Within ωB97M-V//ωB97X-D3(BJ), the gas-phase dissociative electron attachment e⁻ + Pt(MeCp)HMe2 → PtHMe2 + MeCp⁻ (remark: not checked against measurements) is found to have a thermochemical reaction threshold ΔE(0 K) of 1.76 eV. Within r2SCAN+rVV10, the W_5 cluster on α-cristobalite SiO2(101) (2.4 OSiMe3/nm², 2.4 OH/nm²) (lowest form found, unreacted with the surface) (remark: this method missed its lab check; may include a change of the surface itself; an atom lies within the surface; rests on an intact structure that is metastable against reacting with the surface; a lower structure may have been missed) is found to have a cluster binding energy per atom vs. separated adatoms on the surface (positive = bound) of 3.82 eV, a detachment energy of one atom to an isolated adatom of 5.61 eV, a formation energy per atom with respect to bulk metal of 4.01 eV, an average energy per atom needed to remove all atoms of the cluster from the surface to vacuum as free atoms of 4.35 eV and an E_3 + E_2 − EN (adsorbed clusters, N the total number of atoms) of 6.58 eV. Within LAK on r2SCAN geometries, a Ga atom (bonded to 4 O at 1.79 to 1.92 Å) (the lower in coupling of 2 such) in a-GaZnO (Ga:Zn = 2:1) (defect-free, quenched sample 7) (remark: such values missed their lab check; a learned potential made the glass) is found to have a ⁷¹Ga quadrupole coupling C_Q (eQV_zz/h) of -20.5 MHz. Within r²SCAN, the Si-C pair (Si on Mo's site and interstitial C) in Mo [Im-3m] (108-site supercell, 1.82 Å apart, sharing no host neighbours, C beside 5 Mo) (remark: not checked against measurements; the interaction reaches far, so further shells and periodic images may matter) is found to have a binding energy Eb (positive values indicate an attractive interaction) of 0.668 eV. An In atom (bonded to 5 O; 3.67 Å from the defect) at an O vacancy (charge 0; the missing O was bonded to 1 In and 2 Ga; nearest metals Ga at 1.4 Å, In at 1.7 Å, Ga at 2.6 Å, Ga at 3.5 Å and Ga at 3.5 Å) in a-InGaO (In:Ga = 1:5) was studied in LAK on r2SCAN geometries (remark: such values missed their lab check, which had only other elements; a learned potential made the glass; includes a lasting rearrangement of the glass), where its ¹¹⁵In nuclear quadrupole coupling constant (C_Q) equals 160 MHz. Al on Si's site next to interstitial O in 4H-SiC [P63mc] (in its lowest form at each charge) was studied in r²SCAN (remark: one charge would lose its carrier to a band; not checked against measurements), where its charge-state transition level (+1/0) referenced to the VBM equals -0.07 eV, its rate of change with pressure of ET − EV for the (+1/0) level equals 3 meV/GPa and its linear pressure coefficient of E_CBM − ε(+1/0) equals 0 meV/GPa. Within RPBE//r2SCAN+rVV10, the removal of one surface atom as TiF4(g) on fluorinated TiO2 anatase (001) carrying 4.7 atop F per square nanometre, after each of 4.7 O per square nanometre was replaced by 2 F (1.28 nm² cell) (remark: not checked against measurements; a rebuilt layer, which a real surface needn't reach; an upper bound) is found to have a removal energy at the easiest site found, with any ligands taken from the surface of 0.94 eV. Within HSE, N on O's site in cubic Sc2O3 [Ia-3] (net spin 1 μB at charge +4 and 2 μB at charge +3, in a metastable form at charge +3) (remark: it has rearranged away from the named sites; one charge is never the lowest (negative U); a lower electronic state was found; such energies were too low in their lab check) is found to have a vertical emission energy for radiative capture of an electron by the defect in charge state +4 of 1.19 eV, a Franck-Condon photoionization energy for electron release from charge +3 of 3.51 eV, a vertical photoluminescence energy for hole capture at charge +3 of 2.20 eV and a vertical photoionisation energy for hole release from charge state +4 of 4.52 eV. Within r²SCAN, an Al atom occupying a Zn lattice site neighboring an Al atom occupying a Zn lattice site (Al_{Zn}–Al_{Zn}) in zinc telluride ZnTe (charge 0, Cs symmetry, atom: the other of the defect's two Al, with 1 Al and 3 Te as neighbours) is found to have a largest eigenvalue of the on-site force-constant matrix (all other atoms held fixed) of 10.1 eV/Å², an on-site force constant along the intermediate principal axis (all other atoms fixed) of 7.84 eV/Å² and a self-force constant along the softest principal axis with the rest of the lattice frozen of 2.96 eV/Å². Within PBEsol ΔSCF on r2SCAN+rVV10 geometries, an F atom (bonded to Hf of the surface; accepting an H bond from N; one of 2 alike) of reacted ClF3 (split into ClF (with no bond to the surface) and 2 × F (on Hf)) on aminated m-HfO2(001) with 3.8 bridging NH2/nm² and 3.8 bridging OH/nm² (coverage 0.95 per nm²) (remark: its lab check passed, but had no case like this; the surface is metastable, as it has a lower form; other products may be lower) is found to have a F 1s BE (vs. E_vac of the adsorbate-free surface, one-point calibration to experiment) of 688.10 eV. Within r²SCAN, a Ga atom (bonded to 4 O; to 5 O without the defect; 2.32 Å from the defect) at an O vacancy (charge +2; the missing O was bonded to 1 In and 3 Ga; nearest metals In at 2.0 Å, Ga at 2.3 Å, Ga at 2.3 Å, Ga at 2.6 Å and Ga at 3.4 Å) in amorphous In-Ga-Zn oxide (In:Ga:Zn = 1:2:1) (remark: such values missed their lab check; a learned potential made the glass; includes a lasting rearrangement of the glass) is found to have a ⁷¹Ga quadrupole coupling C_Q (eQV_zz/h) of -13.7 MHz and an asymmetry parameter η of the electric field gradient tensor of 0.59. Within PW6B95-D3(BJ)//ωB97X-D3(BJ), the reactant complex of the gas-phase oxidative addition Ir(hfac)(CO) + HI → IrH(hfac)I(CO) (singlet; hfac: hexafluoroacetylacetonate) (remark: not checked against measurements) is found to have a relative enthalpy at 298 K (vs. separated reactants) of -132.4 kJ mol⁻¹. Within r2SCAN ΔSCF on r2SCAN+rVV10 geometries, a C atom (in a molecule with no bond to the surface; bonded to 2 O and C) of intact adsorbed tBuCOOH on NH2/NH-terminated β-Si3N4(0001) with 6.0 NH2 nm⁻² and 6.0 NH nm⁻² (coverage 0.67 per nm²) (remark: its lab check passed, but had no case like this; less sure, as electrons probably drifted into a level that the hole pulls down) is found to have a C 1s BE (vs. E_vac of the adsorbate-free surface, one-point calibration to experiment) of 292.47 eV. Within r2SCAN+rVV10, wurtzite-type ZnO with sodium substituted on 25% and boron on 25% of the cation sites (stress-free, one quasi-random Zn24Na12B12O48 cell) is found to have an O effective coordination number of 1.8 and an average bond distance of O to its bonded neighbors of 1.553 angstrom. Within ωB97M-V//ωB97X-D3(BJ), the gas-phase dissociation SeCl(NHtBu)⁺ → Se(NHtBu) + Cl⁺ (remark: not checked against measurements; the ion is at best metastable) is found to have a dissociation energy at 0 K of 7.43 eV. Within optB88-vdW//rev-vdW-DF2, NH2* + O* -> NH* + OH* on Al/Ru-terminated RuAl (110) (remark: not checked against measurements) is found to have a reaction energy at infinite separation of the adsorbed species of 0.03 eV. Within GGA-PBEsol, Ni at the coincidence interface of Ru(0001) with N-terminated WC-type TaN(0001) (one solute atom per 1.01 nm², matched at 16:13 surface cells, rotated by 13.9°, TaN strained by 2.2% and 2.2%) (remark: the same calculation in r2SCAN missed its lab check; an idealized interface, with no sites tried inside the TaN; the fracture surfaces are metastable) is found to have a change in Griffith work of interfacial separation per solute atom (Rice-Wang, negative if embrittling), solute on the ruthenium fracture surface of 0.10 eV. Within PBEsol on HSE06 geometries, an In atom occupying a Sn lattice site neighboring an In atom occupying a Sn lattice site (In_{Sn}–In_{Sn}) in cassiterite (SnO2) (charge +1, spin 3/2, about C1 symmetry, nucleus: Sn with 6 O at 2.00 to 2.13 Å, 2.13 Å from the atom with the most spin) (remark: a lower, rearranged state exists; a state with opposed spins is lower; the ground state is unsure; not a gapped ground state in this method) is found to have a Voronoi atomic spin population ρ of -0.007 electrons. the insertion MoOCl4(g) + SiHCl(g) → MoO(SiHCl2)Cl3(g) was studied in ωB97X-D3(BJ), where its distance between the Mo and Cl atoms of the reacting bond in the first reactant equals 2.27 angstrom, its MBO of the reacting Mo–Cl bond in reactant 1 equals 1.09 and its Hirshfeld partial charge on the Mo atom of the first reactant equals 0.82 e. A Zr atom occupying a La lattice site neighboring a native O interstitial (Zr_{La}–O_{i}) in A-La2O3 (charge 0, spin 1/2, about Cs symmetry, nucleus: La with 7 O at 2.37 to 2.72 Å, 2.42 Å from the atom with the most spin) was studied in HSE (remark: this charge is never the stable one; the isotropic part lacks core polarization), where its A_iso(¹³⁹La) equals 61.6 MHz and its b(¹³⁹La) (A∥ = a_iso + 2b) equals 21.0 MHz. an adlayer of atomic O on Al-terminated NiAl(100) (1.0 nm² cell) was studied in optB88-vdW//rev-vdW-DF2 (remark: not checked against measurements; the surface itself rearranges; lies above a mixture of thinner and denser layers in rev-vdW-DF2; may be far too high, as forms that rebuild the surface were set aside), where its mean energy of formation per adsorbate from O2(g) at 9.0 per nm² equals -4.73 eV and its mean energy of formation per adsorbate from O2(g) at 10.0 per nm² equals -4.64 eV. gaseous Ir(NH2)2 (name: diamidoiridium) was studied in B2GP-PLYP-D3(BJ)//ωB97X-D3(BJ) (remark: not checked against measurements; this method's vertical and adiabatic electronic energies are in an impossible order, so at least one is poor), where its E(neutral) − E(anion) with both at the neutral equilibrium geometry equals 1.15 eV. The 11 O atoms (those within 4 Å of the defect) at an O vacancy (charge +2; the missing O was bonded to 1 In, 1 Ga and 2 Zn; nearest metals Ga at 2.2 Å, Zn at 2.2 Å, Zn at 2.3 Å, In at 2.5 Å and Zn at 2.9 Å) in amorphous In-Ga-Zn oxide (In:Ga:Zn = 1:3:6) was studied in r²SCAN (remark: not checked against measurements; a learned potential made the glass; without the cell's charged background, about 0.2 eV higher per unit of positive charge), where its average defect-induced change in the initial-state O 1s binding energy of the same atoms equals 0.29 eV. A Ta atom occupying an In lattice site (Ta_{In}) in cubic indium aluminum phosphide InAl3P4 [#215] (an ordered alloy) was studied in DD-RSH-CAM, where its maximum stable charge state equals 2 e.